Computed values

HSE06+D3 gives tetragonal FeSe (remark: D3 may have made this false; it relaxed far from the starting structure) a formation energy of -0.6 eV per atom. In experiments on it, the formation enthalpy is -75.3 kJ/mol (298 K).
DFT-r2SCAN predicts that orthorhombic O5P2 [Fdd2, no. 43] (at T = 600 K) has a lattice thermal conductivity (a) of 3.8 W/(m K), a lattice thermal conductivity (b) of 2.8 W/(m K) and a lattice thermal conductivity (c) of 1.9 W/(m K).
DFT-r2SCAN predicts that orthorhombic AgSr4 [Fdd2, no. 43] has a magnetic moment of 0.0 μB per atom.
DFT-r2SCAN predicts that KTlHgF6 [P312] has a field gradient Vzz (Hg) of 11.4 ×10²¹ V/m², a field gradient's asymmetry (Hg) of 0.00, a quadrupole coupling size (Hg) of 107 MHz and a highest NQR line (Hg) of 53.4 MHz.